Computed values

At the SevenNet-0 (machine-learned potential) level, tetragonal CaZnO$_2$ (#115) shows a lowest optical phonon frequency at Γ (imaginary shown as negative) of 185.6 1/cm.